At the ωB97M-V//ωB97X-D3(BJ) level, the insertion reaction TiI₄ + GeH₂ → Ti(GeH₂I)I₃ in the gas phase shows a transmission coefficient κ (Eckart tunneling, highest TS, 100 °C) of 1, a transmission coefficient κ (Eckart tunneling, highest TS, 200 °C) of 1, a transmission coefficient κ (Eckart tunneling, highest TS, 300 °C) of 1 and a transmission coefficient κ (Eckart tunneling, highest TS, 400 °C) of 1. At the binary-encounter-Bethe (BEB) theory on G0W0 levels//ωB97X-D3(BJ) level, gaseous PH2(OH) (name: hydroxyphosphine) (remark: not checked against measurements) shows a peak position of the electron-impact ionization cross section of 73 eV. At the LAK on r²SCAN geometries level, an In atom (neighbours O at 2.03, 2.04, 2.17, 2.22, 2.33 and 2.48 Å; nearest metal In at 3.07 Å; 4.85 Å from the defect) at an O vacancy holding one H (charge 0; as H on metal; the missing O was bonded to 2 In, 1 Ga and 1 Zn; nearest metals Zn at 1.9 Å, Ga at 2.0 Å, In at 2.5 Å, In at 3.0 Å and In at 3.6 Å) in amorphous In-Ga-Zn oxide (In:Ga:Zn = 3:2:1) (remark: a learned potential made the glass; it may ionize in a larger cell; this form is never the stable one in HSE06) shows a s contribution to the local spin moment in the PAW sphere of 0.006 electrons, a p component of the local spin magnetization in the PAW sphere of 0.001 electrons and a d-projected spin population within the atomic PAW sphere of 0.000 electrons. At the DD-PBE0 on HSE06 geometries level, La on Zr's site next to Y on Zr's site in monoclinic ZrO2 in P21/c (charge -1, spin 1/2, about C1 symmetry, nucleus: Zr with 7 O at 2.02 to 2.37 Å, 2.08 Å from the atom with the most spin) (remark: this charge is never the stable one; the isotropic part lacks core polarization) shows a ⁹¹Zr dipolar hyperfine term T (A∥ = a$_{iso}$ + 2T) of -1.05 MHz. At the r²SCAN level, an O atom (bonded to 1 In, 1 Ga and 1 Zn; 3.48 Å from the defect) at interstitial H (charge -1; as a hydroxyl; nearest metals Zn at 2.5 Å, In at 2.6 Å, In at 2.6 Å, Ga at 2.6 Å and In at 2.9 Å) in non-crystalline In–Ga–Zn oxide with [In]:[Ga]:[Zn] = 3:1:1 (remark: not checked against measurements; a learned potential made the glass; metals trap two of the electrons, and in HSE06 such forms are almost never as stable as charge +1; includes a lasting rearrangement of the glass; without the cell's charged background, about 0.2 eV higher per unit of positive charge; with the core hole its sign may differ) shows an O 1s binding energy shift in the initial-state approximation, relative to the O mean in the pristine film of -0.55 eV and an initial-state O 1s core-level binding energy shift relative to the same atom in the defect-free structure of -0.38 eV. At the binary-encounter-Bethe (BEB) theory on Hartree-Fock orbitals with an ωB97M-V threshold level, gaseous PMe3 (name: trimethylphosphine) (remark: this method missed its lab check) shows a total electron ionization (EI) cross-section maximum of 12.6 Å². According to optB88-vdW//rev-vdW-DF2, IrCp(CO)2 adsorbed on Ir(111) precovered with 5.6 NH per nm² (1.61 nm² of surface per periodic cell) (remark: the same calculation in rev-vdW-DF2 missed its lab check on clean surfaces; the layer rearranges into a lower form than its reference; the layer has a lower arrangement that the search missed; the search may have missed a lower arrangement of the layer) has a chemisorption or physisorption energy (negative if bound) of -2.42 eV. At the rev-vdW-DF2//r²SCAN+rVV10 level, the reaction Sn* + 4 F* + 2 CH3CN(g) → Sn vacancy + SnF4(CH3CN)2(g) at a top Sn atom (originally bonded to 5 O and 1 F) on surface-fluorinated rutile-type SnO$_2$(110) with an areal F density of 9.3 nm⁻² (simulation cell with a 1.29 nm² cross-section parallel to the surface) (remark: not checked against measurements; sensitive to the slab's thickness) shows a ΔE$_{overall}$ per atom removed of 3.52 eV. According to DD-r²SCAN, a scandium substitutional on lanthanum in hexagonal La$_2$O$_3$ in P$\bar{3}$m1 (net magnetization 1 μB (q = +1), 0 μB (q = 0)) (remark: the host also self-traps holes; such barriers missed their lab check, and real ones can be far lower) has a Marcus barrier for hole capture in charge state 0 of 0.00 eV. According to GGA-PBEsol, cleavage fracture on a (0001) plane decorated with Ta_Co substitutional defects in Co in P6$_3$/mmc (Ta areal density 4.78 nm⁻², i.e. 1 per 4 in-plane primitive cells, uncharged cell, interlayer spacing 1.98 Å at the cut) has an unrelaxed separation energy at an opening displacement of 0.25 Å of 0.419 J/m², an unrelaxed separation energy at an opening displacement of 0.45 Å of 1.067 J/m², an unrelaxed separation energy at an opening displacement of 0.55 Å of 1.421 J/m², an unrelaxed separation energy at an opening displacement of 0.65 Å of 1.781 J/m², an unrelaxed separation energy at an opening displacement of 0.9 Å of 2.617 J/m² and an unrelaxed separation energy at an opening displacement of 1.4 Å of 3.867 J/m². At the HSE06//r²SCAN+rVV10 level, the reaction HBr(g) → HBr(surface, split or whole) on HBr-covered MgO(100) (11.4 HBr/nm², initially bare) (simulation cell with a 1.41 nm² cross-section parallel to the surface) (remark: not checked against measurements; a rebuilt layer, which a real surface needn't reach) shows an incremental reaction energy, averaged from 8.5 per nm² up to this coverage of -0.32 eV. At the one-shot HSE06 on r²SCAN+rVV10 orbitals and geometries level, an m-Hf$_{0.5}$Zr$_{0.5}$O$_2$ (111) slab in vacuum (P21/c, 6 cation layers) (alternating Hf/Zr cation planes, unpassivated, 2 Y_Hf + 1 V_O per 49 Å² surface cell, dopants in the subsurface (second) cation layer) (remark: not checked against measurements) shows a dissolution energy of bixbyite Y$_2$O$_3$ with displaced host cations forming monoclinic HfO$_2$ of 0.060 eV per Y. At the LAK on r²SCAN geometries level, P63mc GaN containing 2.7×10²¹ cm⁻³ of Sb_N substitutional defects (6.25% of N sites) (periodic dopants in charge state q = 0, undoped lattice parameters from r2SCAN, w/o SOC) (remark: not checked against measurements; the valence band edge is ill-defined) shows an energy shift upon doping of the lowest component of the split valence band maximum of -0.205 eV, a spectral weight of the lowest VBM-derived level of 65 %, an energy of the second-lowest VBM-derived level in the doped crystal relative to the undoped VBM of 2.191 eV and a weight of the second-lowest split VBM level in the spectral function of 18 %. At the PBE0-D3(BJ)//ωB97X-D3(BJ) level, the gas-phase dissociation GeMe3(dmp) → GeMe2(dmp) + CH3 (dmp: 3-dimethylaminopropyl) (remark: not checked against measurements) shows a ΔE$_{diss}$(0 K) of 3.28 eV. According to r²SCAN+rVV10 on rescaled rev-vdW-DF2 geometries, the H_W defect 3.1 Å beneath the Si-terminated surface of tetragonal WSi$_2$(112) (H sitting off-center within the vacancy, E$_f$ of the vacancy included) (remark: the same calculation in rev-vdW-DF2 missed its lab check on pure metals) has an E$_f$(H_W) with μ_H = ½ E(H$_2$, g) and μ_W from bulk W of 3.02 eV and a segregation energy relative to the equivalent site 5.1 Å below the surface (negative if this site is favored) of -0.56 eV. According to HSE06-D3(BJ)//r²SCAN+rVV10, the reaction O-H* + Ge(OMe)4 → O-Ge(OMe)3* + MeOH (first ligand exchange) on α-cristobalite SiO$_2$(101) surface with 4.9 single silanol groups/nm² (calculated in a cell of 1.63 square nanometers) (remark: not checked against measurements) has an E$_{ads}$ before reaction (negative = bound) of -1.20 eV, a reaction energy with reactants and products at infinite separation of -0.84 eV, a ΔE$_{rxn}$ (separated reactants → separated products, best site found) of -0.92 eV, an energy change on going from infinitely separated reactants to surface-bound products, before any desorb of -1.41 eV and an energy change on desorption of the product molecule (adsorbed → gas) of 0.57 eV.